DFT results

Calculations on a Si dangling bond (backed by two Si and one Ge, a centre of the Pb family) (charge 0; spin moment 1 μB; 0.9 Å into the Si0.75Ge0.25 from the interface; nearest its centre are Si at 0.0 Å, Si at 2.3 Å and Si at 2.3 Å) in a stack of SiO2 on Si0.75Ge0.25(001) strained to Si with PBEsol on HSE06 geometries (remark: atoms' shifts narrowly missed their lab check; one small model of the interface; the alloy is an ordered stand-in) yield an initial-state Si 2p binding-energy shift caused by the defect (one atom 0.0 Å from the defect's centre) of 0.08 eV, an initial-state Si 2p binding-energy shift caused by the defect (mean over 2 atoms 2.3 Å from the defect's centre) of 0.01 eV, an initial-state Ge 2p binding-energy shift caused by the defect (one atom 2.4 Å from the defect's centre) of -0.02 eV, an initial-state O 1s binding-energy shift caused by the defect (one atom 3.1 Å from the defect's centre) of -0.02 eV, an initial-state O 1s binding-energy shift caused by the defect (one atom 3.5 Å from the defect's centre) of 0.00 eV and an initial-state O 1s binding-energy shift caused by the defect (one atom 3.6 Å from the defect's centre) of 0.01 eV. Calculations on a Si dangling bond (backed by one Ge, one O and one Si) with added S (charge -1; 0.2 Å into the Si0.75Ge0.25 from the Si0.75Ge0.25/SiO2 interface at the channel's upper face; nearest its centre are S at 1.0 Å, Si at 1.0 Å and O at 2.4 Å) in a stack of HfO<sub>2</sub>/SiO<sub>2</sub> dielectric stack on the (001) surface of Si<sub>0.75</sub>Ge<sub>0.25</sub> constrained in plane to the Si lattice constant with PBEsol on HSE06 geometries (remark: atoms' shifts narrowly missed their lab check; one small model of the interface; the alloy is an ordered stand-in) yield an initial-state Si 2p binding-energy shift caused by the defect (one atom 3.8 Å from the defect's centre, the higher in value of 2 sorts there) of -0.19 eV, an initial-state Si 2p binding-energy shift caused by the defect (one atom 3.9 Å from the defect's centre) of -0.28 eV, an initial-state Si 2p binding-energy shift caused by the defect (one atom 4.0 Å from the defect's centre) of -0.16 eV, an initial-state Si 2p binding-energy shift caused by the defect (one atom 4.2 Å from the defect's centre) of -0.28 eV and an initial-state Ge 2p binding-energy shift caused by the defect (one atom 4.5 Å from the defect's centre) of -0.27 eV. Calculations on a regular Si-Si bond with added F (charge -1; 1.0 Å into the Si from the interface; nearest its centre are F at 0.4 Å, Si at 2.1 Å and O at 2.5 Å) in a stack of Si<sub>4</sub>O<sub>5</sub>N<sub>2</sub>/Si(001) interface with PBEsol on HSE06 geometries (remark: atoms' shifts narrowly missed their lab check; one small model of the interface; atoms move off their sites; a bond of the stack has broken) yield an initial-state Si 2p binding-energy shift caused by the defect (one atom 3.1 Å from the defect's centre) of -0.76 eV, an initial-state Si 2p binding-energy shift caused by the defect (one atom 3.2 Å from the defect's centre, the lower in value of 2 sorts there) of -0.80 eV, an initial-state Si 2p binding-energy shift caused by the defect (one atom 3.2 Å from the defect's centre, the higher in value of 2 sorts there) of -0.25 eV, an initial-state Si 2p binding-energy shift caused by the defect (one atom 3.3 Å from the defect's centre) of -0.33 eV, an initial-state O 1s binding-energy shift caused by the defect (one atom 3.3 Å from the defect's centre) of -0.44 eV and an initial-state Si 2p binding-energy shift caused by the defect (one atom 3.8 Å from the defect's centre) of -0.45 eV. Calculations on an O vacancy (charge 0; 2.6 Å into the amorphous SiO2 from the interface; nearest its centre are Si at 1.2 Å, Si at 1.4 Å and O at 2.2 Å) in a stack of SiO<sub>2</sub>/4H-SiC(1-100) with PBEsol on HSE06 geometries (remark: atoms' shifts narrowly missed their lab check; one small model of the interface) yield an initial-state Si 2p binding-energy shift caused by the defect (one atom 1.2 Å from the defect's centre) of -0.08 eV, an initial-state Si 2p binding-energy shift caused by the defect (one atom 1.4 Å from the defect's centre) of 0.01 eV, an initial-state O 1s binding-energy shift caused by the defect (one atom 2.2 Å from the defect's centre) of 0.05 eV, an initial-state O 1s binding-energy shift caused by the defect (one atom 2.3 Å from the defect's centre) of 0.00 eV, an initial-state O 1s binding-energy shift caused by the defect (one atom 2.4 Å from the defect's centre) of 0.07 eV and an initial-state O 1s binding-energy shift caused by the defect (one atom 2.5 Å from the defect's centre) of 0.00 eV. With PBEsol on HSE06 geometries, we obtain for a regular Si-Si bond with added N (charge -1; 1.0 Å into the Si from the interface; nearest its centre are N at 0.5 Å, Si at 1.6 Å and Si at 1.6 Å) in a stack of nitrided SiO2 on Si(001) (remark: atoms' shifts narrowly missed their lab check; one small model of the interface) an initial-state Si 2p binding-energy shift caused by the defect (one atom 3.4 Å from the defect's centre, the higher in value of 2 sorts there) of -0.25 eV, an initial-state Si 2p binding-energy shift caused by the defect (one atom 3.5 Å from the defect's centre) of -0.57 eV, an initial-state Si 2p binding-energy shift caused by the defect (one atom 3.6 Å from the defect's centre) of -0.21 eV, an initial-state Si 2p binding-energy shift caused by the defect (one atom 3.8 Å from the defect's centre) of -0.41 eV, an initial-state O 1s binding-energy shift caused by the defect (one atom 3.9 Å from the defect's centre) of -1.36 eV and an initial-state Si 2p binding-energy shift caused by the defect (one atom 4.0 Å from the defect's centre) of -1.02 eV. With PBEsol on HSE06 geometries, we obtain for an O vacancy with 2 Al in place of Zr and Hf beside it (charge 0; 1.2 Å into the orthorhombic Hf0.5Zr0.5O2 from the interface; nearest its centre are O at 1.9 Å, O at 1.9 Å and Al at 2.0 Å) in a stack of amorphous SiO<sub>2</sub> with an orthorhombic Hf<sub>0.5</sub>Zr<sub>0.5</sub>O<sub>2</sub>(100) overlayer (remark: atoms' shifts narrowly missed their lab check; one small model of the interface; the alloy is an ordered stand-in) an initial-state Si 2p binding-energy shift caused by the defect (one atom 3.0 Å from the defect's centre) of -0.19 eV, an initial-state O 1s binding-energy shift caused by the defect (one atom 3.1 Å from the defect's centre) of 0.29 eV, an initial-state O 1s binding-energy shift caused by the defect (one atom 3.2 Å from the defect's centre, the lower in value of 2 sorts there) of -0.30 eV, an initial-state O 1s binding-energy shift caused by the defect (one atom 3.2 Å from the defect's centre, the higher in value of 2 sorts there) of 0.04 eV, an initial-state Hf 4f binding-energy shift caused by the defect (one atom 3.6 Å from the defect's centre) of -0.06 eV and an initial-state Si 2p binding-energy shift caused by the defect (one atom 3.7 Å from the defect's centre) of -0.27 eV. Calculations on a Si dangling bond (backed by one Ge, one O and one Si) with added OH (charge 0; 0.2 Å into the amorphous SiO2 from the Si0.5Ge0.5/SiO2 interface at the channel's upper face; nearest its centre are O at 0.5 Å, H at 1.0 Å and Si at 1.3 Å) in a stack of HfO<sub>2</sub>/SiO<sub>2</sub> dielectric stack on the (001) surface of Si<sub>0.5</sub>Ge<sub>0.5</sub> constrained in plane to the Si lattice constant with PBEsol on HSE06 geometries (remark: atoms' shifts narrowly missed their lab check; one small model of the interface; the alloy is an ordered stand-in) yield an initial-state Si 2p binding-energy shift caused by the defect (one atom 3.3 Å from the defect's centre) of 0.06 eV, an initial-state O 1s binding-energy shift caused by the defect (one atom 3.4 Å from the defect's centre) of 0.10 eV, an initial-state Si 2p binding-energy shift caused by the defect (one atom 3.5 Å from the defect's centre) of -0.02 eV, an initial-state O 1s binding-energy shift caused by the defect (one atom 3.5 Å from the defect's centre) of -0.04 eV, an initial-state O 1s binding-energy shift caused by the defect (one atom 3.6 Å from the defect's centre) of -0.05 eV and an initial-state Si 2p binding-energy shift caused by the defect (one atom 3.7 Å from the defect's centre) of 0.11 eV.